According to r²SCAN+rVV10, butylamine adsorbed on pristine Ru(0001) (supercell area of 1.01 nm²) has a shortest distance from the molecule's N to the surface's Ru of 2.21 Å and a net Bader charge of the adsorbed molecule of 0.09 e.